First-principles data

an adlayer of atomic C on Ru(10-11), 0.93 nm² cell / optB88-vdW//rev-vdW-DF2 / mean formation energy per adsorbate at 1.1 per nm², against CH₄(g) and H₂(g): 0.63 eV / mean formation energy per adsorbate at 4.3 per nm², against CH₄(g) and H₂(g): 0.87 eV / mean formation energy per adsorbate at 5.4 per nm², against CH₄(g) and H₂(g): 1.05 eV / mean formation energy per adsorbate at 7.6 per nm², against CH₄(g) and H₂(g): 1.33 eV
an adlayer of atomic O on Co/Si-terminated CoSi2(110), 1.21 nm² cell / rev-vdW-DF2 (remark: not checked against measurements; the surface itself rearranges; at best metastable in rev-vdW-DF2; lies above a mixture of thinner and denser layers in rev-vdW-DF2; the program warned about an electronic state; may be far too high, as forms that rebuild the surface were set aside) / average formation energy per adsorbate at a coverage of 18.1 nm⁻², relative to gas-phase O₂: -3.24 eV
an adlayer of atomic F on Si-terminated NiSi2(111), 1.15 nm² cell / r2SCAN+rVV10//rev-vdW-DF2 (remark: not checked against measurements; the surface itself rearranges; may be far too high, as forms that rebuild the surface were set aside) / average formation energy per adsorbate at a coverage of 10.4 nm⁻², relative to gas-phase F₂: -4.13 eV / average formation energy per adsorbate at a coverage of 13.0 nm⁻², relative to gas-phase F₂: -4.09 eV / average formation energy per adsorbate at a coverage of 16.5 nm⁻², relative to gas-phase F₂: -4.03 eV / average formation energy per adsorbate at a coverage of 17.4 nm⁻², relative to gas-phase F₂: -4.00 eV / average formation energy per adsorbate at a coverage of 18.2 nm⁻², relative to gas-phase F₂: -4.00 eV
an adlayer of Cp on Mo(321), 1.67 nm² cell / RPBE//rev-vdW-DF2 (remark: not checked against measurements) / mean formation energy per adsorbate at 0.6 per nm², against CH₄(g) and H₂(g): 4.65 eV / mean formation energy per adsorbate at 1.2 per nm², against CH₄(g) and H₂(g): 4.93 eV / mean formation energy per adsorbate at 1.8 per nm², against CH₄(g) and H₂(g): 5.04 eV / mean formation energy per adsorbate at 2.4 per nm², against CH₄(g) and H₂(g): 5.09 eV / mean formation energy per adsorbate at 3.0 per nm², against CH₄(g) and H₂(g): 5.34 eV / mean formation energy per adsorbate at 3.6 per nm², against CH₄(g) and H₂(g): 5.84 eV
layer of (CH₃)₃CN adsorbed on the molybdenum/silicon-terminated (110) face of tetragonal-phase MoSi₂, 1.25 nm² cell / r2SCAN+rVV10//rev-vdW-DF2 (remark: not checked against measurements) / adsorbate formation energy, averaged over all adsorbates at 0.8/nm², with respect to CH₄(g), NH₃(g) and H₂(g): 1.48 eV / adsorbate formation energy, averaged over all adsorbates at 1.6/nm², with respect to CH₄(g), NH₃(g) and H₂(g): 1.61 eV / adsorbate formation energy, averaged over all adsorbates at 2.4/nm², with respect to CH₄(g), NH₃(g) and H₂(g): 1.76 eV / adsorbate formation energy, averaged over all adsorbates at 3.2/nm², with respect to CH₄(g), NH₃(g) and H₂(g): 1.96 eV
NH* on Al/Co-terminated CoAl(110), 0.91 nm² cell / RPBE//rev-vdW-DF2 (remark: not checked against measurements; may include the slab's own magnetism) / mean formation energy per adsorbate at 8.8 per nm², against NH₃(g) and H₂(g): 0.14 eV
adlayer of hfac on Ir(111), 1.61 nm² cell, hfac: hexafluoroacetylacetonate / RPBE//rev-vdW-DF2 (remark: not checked against measurements; a forced packing, past saturation) / average formation energy per adsorbate at a coverage of 3.7 nm⁻², relative to gas-phase H₂O, CH₄, HF and H₂: 13.98 eV
CH₃C adlayer on the Al-terminated Al₃Ti(110) surface, 1.4 nm² cell / r2SCAN+rVV10//rev-vdW-DF2 (remark: not checked against measurements; the surface itself rearranges; at best metastable in rev-vdW-DF2) / mean formation energy per adsorbate at 8.6 per nm², against CH₄(g) and H₂(g): 2.65 eV
SiH₃* on Ni/Si-terminated NiSi(111), 1.16 nm² cell / r2SCAN+rVV10//rev-vdW-DF2 (remark: not checked against measurements) / mean formation energy per adsorbate at 6.9 per nm², against SiH₄(g) and H₂(g): -0.58 eV / mean formation energy per adsorbate at 7.8 per nm², against SiH₄(g) and H₂(g): -0.48 eV / mean formation energy per adsorbate at 8.6 per nm², against SiH₄(g) and H₂(g): -0.25 eV / mean formation energy per adsorbate at 10.4 per nm², against SiH₄(g) and H₂(g): 0.22 eV
layer of adsorbed CHC on Si/Ti-terminated C54-phase TiSi₂(131) (lattice parameters a < b < c), 1.11 nm² cell / optB88-vdW//rev-vdW-DF2 (remark: not checked against measurements; the surface itself rearranges; lies above a mixture of thinner and denser layers in rev-vdW-DF2) / mean formation energy per adsorbate at 7.2 per nm², against CH₄(g) and H₂(g): 3.14 eV
surface-bound CHC on the Al-terminated (001) plane of theta-phase CuAl₂, 1.46 nm² cell / optB88-vdW//rev-vdW-DF2 (remark: not checked against measurements; the surface itself rearranges; lies above a mixture of thinner and denser layers in rev-vdW-DF2; may be far too high, as forms that rebuild the surface were set aside; the thin slab's top layer has slid) / mean formation energy per adsorbate at 6.8 per nm², against CH₄(g) and H₂(g): 3.33 eV
layer of adsorbed C5H5 on a Rh(211) slab, 1.78 nm² cell / RPBE//rev-vdW-DF2 (remark: not checked against measurements) / mean formation energy per adsorbate at 0.6 per nm², against CH₄(g) and H₂(g): 5.29 eV / mean formation energy per adsorbate at 1.1 per nm², against CH₄(g) and H₂(g): 5.31 eV / mean formation energy per adsorbate at 1.7 per nm², against CH₄(g) and H₂(g): 5.44 eV / mean formation energy per adsorbate at 2.2 per nm², against CH₄(g) and H₂(g): 5.51 eV / mean formation energy per adsorbate at 2.8 per nm², against CH₄(g) and H₂(g): 5.95 eV / mean formation energy per adsorbate at 3.4 per nm², against CH₄(g) and H₂(g): 6.18 eV